Computed values

## CoTiGe [Pnma, orthorhombic]
hybrid DFT (HSE06) results
remark: doubtful: it includes the strain energy of another functional's geometry
E<sub>f</sub>: -0.46 eV/atom

## Y2NBi [P4/nmm]
mBEEF results
remark: doubtful: it includes the strain energy of another functional's geometry
E<sub>f</sub>: -1.46 eV/atom